Simulation summary

LDA run on InAlAsSb (space group R3m), (11-20) surface, 8.6 Å film finished: ionization potential (IP) = 5.13 eV
BLYP run on CdS, (11-20) film, about 8 Å thick, with Se for the outermost S finished: ionization potential (IP) = 5.68 eV
PBEsol run on ordered Zr0.5Hf0.5O2 (space group I-4m2, no. 119), (100) slab, 4.0 Å film finished: ionization potential (IP) = 7.39 eV
LDA run on orthorhombic MgSiN2 (space group Pna21), (010) surface, 13.0 Å film finished: ionization potential (IP) = 5.60 eV
LDA run on ordered GaTe0.5Se0.5 (space group P3m1, no. 156), two-dimensional (2D) nanosheet, 3 layers (remark: doubtful) finished: ionization potential (IP) = 5.61 eV
PBEsol run on GaBN2 (space group P3m1, no. 156), (11-20) slab, 8.6 Å film finished: ionization potential (IP) = 5.21 eV
PBE+D3 run on ordered In0.5Al0.5N (space group Pna21, no. 33), (010) slab, 10.0 Å film finished: ionization potential (IP) = 5.55 eV
BLYP run on In2Ga2AlSb5 (space group R3m, no. 160), (11-20) slab, 9.0 Å film finished: ionization potential (IP) = 4.23 eV
HSE06@PBE run on Ag2AlGaAs2I2 (space group C2), (100) surface, 15.3 Å film finished: ionization potential (IP) = 5.23 eV
PBE run on Ca4Sb2Se (space group P-6m2), (11-20) surface, 5.0 Å film finished: ionization potential (IP) = 2.59 eV
LDA run on InGa2As3 (space group Imm2), (100) surface, 4.1 Å film finished: ionization potential (IP) = 5.36 eV
HSEsol run on β-SnF2 (space group P212121, no. 19), (001) slab, 8.2 Å film finished: ionization potential (IP) = 6.49 eV